Simulation summary

| Compound | Symmetry | System | Functional | Result |
|---|---|---|---|---|
| Ag5Cr | Cmmm, #65 | - | r²SCAN | B_0 99 GPa |
| At4Ca4Cl3F | I-42m, #121 | - | r2SCAN+D3(BJ)-ATM | conduction-band effective mass 0.27 m_e |
| Sr2GaO4 | I4/mmm | - | HSE | heat of formation -2.14 eV atom⁻¹ |
| C2ClNO | P-1, #2 | - | SCAN+rVV10 | average volume per atom 16.3 Å^3/atom |
| B2PSb | R3m, #160 | +2% uniaxial strain along [11-20] | optB88-vdW | theoretical lowest direct bandgap 0.726 eV |
| Ti4GaN2S | P-6m2 | - | GGA-PBEsol | elastic stiffness constant C33 327.0 GPa; elastic stiffness constant C44 144.1 GPa; Poisson's ratio (Voigt–Reuss–Hill average) 0.225; longitudinal wave velocity of the polycrystalline aggregate 7.925 km s⁻¹; S-wave velocity of the polycrystalline material 4.719 km s⁻¹; elastic Debye temperature θ_D 674.7 K |
| Fe6Sc2TaTi3 | I4mm, #107 | - | PET-OMat-S (machine-learned potential) | modulus of rigidity (Hill average) 81.21 GPa; isotropic Young's modulus in the Voigt–Reuss–Hill (VRH) scheme 208.8 GPa; highest zone-center phonon frequency of the computed cell 342.0 cm⁻¹; ΔE_mix vs. P4/mmm ScTi2Fe3 and P4/mmm ScTa2Fe3 -15.13 meV atom⁻¹; Poisson's ratio (Voigt–Reuss–Hill average) 0.286; longitudinal wave velocity of the polycrystalline aggregate 6.004 km s⁻¹ |
| WRu2Ag | Cmcm | - | TM | density of electronic states g(E) within roughly 0.2 eV on either side of the Fermi level 1.000 states/eV per atom |